Computed values

Compound & System & Method & Remark & ZPE correction to the solution energy at the lowest-energy site, relative to gaseous F$_{2}$ [eV] \\
\hline
one additional F atom incorporated in an amorphous Ta$_{50}$N$_{32}$O$_{18}$ matrix & average over simulation cells & r2SCAN & not checked against measurements; a site's energy may be too low, if the glass itself settled; a cell of the glass isn't fully settled; a most stable site has a host atom moved to another place, and a lower one may have been missed; a learned potential made the glass & 0.03 \\